{"formula": "a single Ru adatom at a B step (with a triangular microfacet), with Mg in every third site of its edge, of Ru(0001)", "xc": "PBEsol", "remark": "the same calculation in r2SCAN+rVV10 missed its lab check on metal adatoms; functionals disagree on its spin; the added element's arrangement is assumed; one such structure, met by chance", "free-atom-referenced adsorption energy once the atom has entered or restructured the surface [eV]": -7.123}